DFT results

| Formula | Space group | Functional | Result |
|---|---|---|---|
| orthorhombic Eu2Ge3Li | Pnnm | r²SCAN | slope of ln(magnetic moment) vs. ln(volume) 0.05; bulk modulus under hydrostatic loading 47.5 GPa |
| C10H11NO2S | P-1 | r2SCAN + spin-orbit coupling | valence-band spin splitting 0.00 meV; valence-band spin-splitting constant 0.00 eV Å; magnitude of the conduction-band spin splitting 0.00 meV; conduction-band spin-splitting constant α 0.00 eV Å |
| orthorhombic Al4Co2HfSc | Amm2 | r²SCAN | interband ε_2 averaged over 800–2500 nm 31 |
| tetragonal PPdSr | I4_1md | r²SCAN | CIELAB lightness L* 73; CIELAB a* (+ red, − green) -2; colour coordinate b* 13; C* value in CIELAB color space 13 |